Computed values

Ir1 Ni3 Zr4 (space group Pmm2) by r2SCAN => elastic tensor component C11 183 GPa, elastic tensor component C12 143 GPa, elastic tensor component C13 119 GPa, elastic tensor component C22 216 GPa, elastic tensor component C23 138 GPa, elastic tensor component C33 219 GPa
N2 S1 Sc4 Sn1 (space group P-6m2) by r2SCAN => average interband ε₂ between 800 and 2500 nm 22
La3YCu2 (space group Pmc21) by r2SCAN => plasma frequency 2.66 eV, root mean square (RMS) electron velocity on the Fermi surface 2.93 ×10⁵ m/s, electrical resistivity times electron MFP 21.4 ×10⁻¹⁶ Ω m², lowest Drude plasma frequency 1.84 eV, max. plasma freq. 3.03 eV, resistivity–mean free path product along the best axis 15.6 ×10⁻¹⁶ Ω m²
Al1 Ba5 I5 (space group C2/m) by r²SCAN+rVV10 => E_f -1.47 eV atom⁻¹
As1 Pt1 Sc1 (space group F-43m) by r2SCAN => elastic tensor component C11 178 GPa, elastic tensor component C12 106 GPa, elastic tensor component C44 63.8 GPa
AgGa4S7 (space group Pmn21) by r²SCAN+rVV10 => minimum gallium–sulfur bond distance d_min 2.25 Å, minimum silver–sulfur bond distance d_min 2.42 Å
C1 Hf1 In1 Sc2 (space group P4/mmm) by r2SCAN => average QTAIM atomic volume of Sc 11.5 Å³, average QTAIM atomic volume of Hf 17.1 Å³, average QTAIM atomic volume of In 35.6 Å³, average QTAIM atomic volume of C 16.5 Å³
Ge1 Mg1 Se3 (space group P21/m) by r²SCAN+rVV10 => energy above hull (E_hull) 92 meV/atom, crystal binding energy relative to isolated atoms 3.49 eV atom⁻¹, density ρ 4.27 g/cm^3
Ir1 Nb4 S8 (space group P63/mmc) by r2SCAN => average volume per atom 17.8 Å^3/atom
C2H12N6O6S2Zn (space group Fdd2) by r²SCAN+rVV10 => elastic tensor component C11 35.4 GPa, elastic tensor component C12 25.6 GPa, elastic tensor component C13 30.9 GPa, elastic tensor component C22 37.9 GPa, elastic tensor component C23 24.7 GPa, elastic tensor component C33 52.3 GPa
Ru3 Si2 W1 (space group P4/mmm) by r2SCAN => E_f -0.47 eV atom⁻¹
Ac1 Br1 O4 Ru1 (space group C2/m) by r2SCAN => energy above hull (E_hull) 56 meV/atom, crystal binding energy relative to isolated atoms 5.11 eV atom⁻¹, density ρ 5.31 g/cm^3, formation energy per atom including spin-orbit coupling -1.890 eV atom⁻¹